* monoclinic BaSb2B4O12 (space group No. 15), (10-1) facet, top layer a half layer of O, then a half layer of O, B, a half layer of O, O, O, a half layer of O and B, from the bulk band edges: hybrid DFT (HSE06) valence band maximum below the vacuum level 9.02 eV
* B-tantalum pentoxide (space group No. 15), interstitial Pd atom (Pd(i)): r2SCAN with HSE06 band edges (remark: further charges may be stable) charge-state transition level (4+/3+) referenced to the VBM 1.89 eV, charge-state transition level (4+/3+) under the CBM 2.81 eV, charge-state transition level (3+/2+) referenced to the VBM 2.15 eV, charge-state transition level (3+/2+) under the CBM 2.54 eV, charge-state transition level (2+/1+) referenced to the VBM 2.66 eV, charge-state transition level (2+/1+) under the CBM 2.03 eV
* SrMgSbF (space group P4/nmm), Sb on F's site: r2SCAN with HSE06 band edges charge-state transition level (2+/1+) referenced to the VBM 0.63 eV, charge-state transition level (2+/1+) under the CBM 1.06 eV, charge-state transition level (1+/0) referenced to the VBM 0.71 eV, donor ionization energy (1+/0) 0.98 eV, acceptor ionization energy (0/1−) 1.48 eV, charge-state transition level (0/1−) under the CBM 0.20 eV
* tetragonal Ba2Mn2OSe2F2 (space group No. 139), (103) facet, top layer Se, then F, from the bulk band edges: DFT (r2SCAN) valence band maximum below the vacuum level 3.71 eV
* CdSnSbP (space group Cc), Nb on Sn's site: r2SCAN+rVV10 with HSE06 band edges number of unpaired electrons per defect of charge +1 0.00, number of unpaired electrons per defect of charge 0 1
* CdZn4Te4Se (space group Imm2), Se on Te's site, site 4d at 0 0.1 0.28, in the growth that favours it most: r2SCAN+rVV10 with HSE06 band edges defect formation energy with E_F halfway between the VBM and CBM 0.13 eV
* monoclinic barium iridate (space group No. 12): DFT (r2SCAN) N(E_F) including spin-orbit coupling 0.29 per eV per atom
* TlHgAsS3 (space group Cmce), (001) surface, ending in Tl over AsS2, from the bulk band edges: hybrid DFT (HSE06) valence band maximum below the vacuum level 4.99 eV
* trigonal AgIrSbO6 (space group No. 163), (0001) facet, top layer a half layer of Ag, then 3 O: DFT (r2SCAN) displacement of surface silver atoms away from the middle of the slab -0.44 Å
* orthorhombic La3GaO6 (space group No. 36), Ga-site Cr (Cr(Ga)): hybrid DFT (HSE06) charge-state transition level (3+/2+) referenced to the VBM 0.77 eV, charge-state transition level (3+/2+) under the CBM 4.71 eV, charge-state transition level (2+/1+) referenced to the VBM 1.49 eV, charge-state transition level (2+/1+) under the CBM 3.99 eV, charge-state transition level (1+/0) referenced to the VBM 3.22 eV, donor ionization energy (1+/0) 2.26 eV
* tetragonal ordered Ge0.25Si0.75 (space group No. 115), Ge-site In (In(Ge)): r2SCAN with HSE06 band edges acceptor ionization energy (0/1−) 0.04 eV, charge-state transition level (0/1−) under the CBM 0.89 eV
* matlockite-type strontium fluorochloride, Cl-on-F antisite defect (Cl(F)): r2SCAN with HSE06 band edges (remark: further charges may be stable) number of unpaired electrons per defect of charge +1 1, number of unpaired electrons per defect of charge 0 0.00
* monoclinic Sr5Ti2N6 (space group No. 15), Ti-site Al (Al(Ti)): r2SCAN with HSE06 band edges spectral width of the emission at T = 300 K (e⁻ capture, initial q = 0) 0.42 eV
* orthorhombic KCuS (space group No. 62), S-site F (F(S)): r2SCAN+rVV10 with HSE06 band edges ZPL (h⁺ capture at q = 0) 1.56 eV, relaxation energy for hole capture in charge state 0 0.88 eV, average phonon energy for hole capture in charge state 0 20 meV, lower bound on the HR factor for hole capture at charge 0 44.6, classical hole capture barrier (q = 0) 0.13 eV, peak emission energy E_em for hole capture at charge 0 (if radiative) 0.68 eV
* tetragonal AgZn2InTe4 (space group No. 121), neutral vacant Ag site (Va(Ag)), Ag-rich growth conditions: r2SCAN+rVV10 defect formation energy 0.59 eV
* Ba3Bi2O7 (space group I4/mmm), (103) surface, ending in O over BiO: DFT (r2SCAN) E_vac − E_F 5.11 eV
* hexagonal WMoSe2S2 (space group No. 187), W-site Cr (Cr(W)): r2SCAN+rVV10 with HSE06 band edges acceptor ionization energy (0/1−) 0.84 eV, charge-state transition level (0/1−) under the CBM 0.41 eV
* cubic PrV2Al20 (space group No. 227), (100) facet, top layer Pr (out of PrAl4), then 4 Al: DFT (r2SCAN) E_vac − E_F 3.60 eV
* zinc blende boron nitride, Au(i) diffusion, -1 charge state: DFT (r2SCAN) (remark: this method missed its lab check) barrier to long-range migration in 3D 5.45 eV
* In3GaO6 (space group R-3), (10-11) surface, ending in half a plane of Ga over O: DFT (r2SCAN) surface energy 1.91 J/m^2
* Cr3Si-type V3As, (110) facet, top layer a half layer of As, then V: DFT (r2SCAN) E_vac − E_F 4.10 eV
* trigonal Nb3SeI3Br3Cl (space group No. 156): hybrid DFT (HSE06) calculated band gap of the monolayer 1.61 eV
* hexagonal YSc6Zr (space group No. 187), (10-10) facet, top layer ScZr, then 2 Sc: DFT (r2SCAN) E_vac − E_F 3.53 eV
* KNaS (space group Pnma), interstitial S, in the growth that favours it most: r2SCAN with HSE06 band edges (remark: further charges may be stable) charge-state +1 formation energy (E_F at the VB maximum) 1.06 eV, charge-state 0 formation energy (E_F at the VB maximum) 0.93 eV, charge-state -1 formation energy (E_F at the VB maximum) 3.87 eV, charge-state -2 formation energy (E_F at the VB maximum) 7.62 eV
* monoclinic Ca3AlN3 (space group No. 14), vacant Al site (Va(Al)): hybrid DFT (HSE06) (remark: further charges may be stable) charge-state transition level (3+/0) referenced to the VBM 1.28 eV, charge-state transition level (3+/0) under the CBM 2.36 eV, charge-state transition level (0/3−) referenced to the VBM 1.69 eV, charge-state transition level (0/3−) under the CBM 1.95 eV
* orthorhombic HgBeS2 (space group No. 33), Hg-site La (La(Hg)), in the growth environment that most promotes this defect: r2SCAN with HSE06 band edges (remark: further charges may be stable) defect formation energy with E_F halfway between the VBM and CBM 1.30 eV
* perovskite bismuth indate (space group No. 33), self-trapped electron: DFT (r2SCAN) polaron stabilization energy 0.51 eV, trap level below the conduction band edge 1.84 eV, structural distortion energy ΔE_dist 1.33 eV
* alpha-alumina (space group No. 167), Si-vacancy pair (Si(Al)–Va(Al)): hybrid DFT (HSE06) (remark: Si_Al–v_Al(+3) can rearrange into a lower defect; the host may rearrange around Si_Al–v_Al(+3); Si_Al–v_Al(+2) can rearrange into a lower defect; the host may rearrange around Si_Al–v_Al(+2); Si_Al–v_Al can rearrange into a lower defect) charge-state transition level (3+/2+) referenced to the VBM 0.20 eV, charge-state transition level (3+/2+) under the CBM 7.90 eV
* rhombohedral Ba4RhO6 (space group No. 167), (10-11) facet, top layer a half layer of Ba, then O, from the bulk band edges: hybrid DFT (HSE06) (remark: The ionisation energy lies outside the usual range, so it may be wrong) electron affinity 0.96 eV
* (Y0.75Sc0.25)2Si2O7 (space group No. 12), random alloy: hybrid DFT (HSE06) calculated SOC-corrected band gap 6.53 eV
* orthorhombic ordered Mg0.5Zn0.5Se (space group No. 33), Se interstitial (Se(i)): hybrid DFT (HSE06) charge-state transition level (2+/1+) referenced to the VBM 0.23 eV, charge-state transition level (2+/1+) under the CBM 2.89 eV, charge-state transition level (1+/0) referenced to the VBM 0.54 eV, donor ionization energy (1+/0) 2.59 eV, charge-state transition level (0/2−) referenced to the VBM 2.74 eV, charge-state transition level (0/2−) under the CBM 0.39 eV
* H-type lanthanum disilicate, La-site Zr (Zr(La)), Wyckoff position 2i (0.24, 0.72, 0.35): hybrid DFT (HSE06) charge-state transition level (1+/0) referenced to the VBM 4.90 eV, donor ionization energy (1+/0) 1.98 eV, charge-state transition level (0/2−) referenced to the VBM 5.90 eV, charge-state transition level (0/2−) under the CBM 0.98 eV, charge-state transition level (2−/3−) referenced to the VBM 6.44 eV, charge-state transition level (2−/3−) under the CBM 0.44 eV